At the PBE+U level, NaNiAsO4 (R-3, #148) shows a magnetic moment of 0.00 μB/atom.
At the PBE level, MnZnOTe (P3m1) shows a density of states within about 0.2 eV of the Fermi level of 0.074 states/eV per atom, a spin polarisation near the Fermi level of 53.88 % and a largest spin moment on one atom of 4.434 μB.
At the PBEsol level, fcc Cd (remark: doubtful) shows a mean distance to the nearest neighbour of 3.083 Å, a lattice constant a of 4.360 Å and a mean distance from the Cd site to its 12 nearest neighbours of 3.083 Å.
At the HSE06@PBE level, Sr3MgPtO6 (R-3c, #167) shows a calculated band gap of 4.29 eV.